formula & symmetry & system & method & CBM effective mass [m_0] \\
\hline
C12H12Cl4N2Ni & P-1 & on the lattice of C12H12Cl4N2Pd & r2SCAN+D3(BJ) & 1.04 \\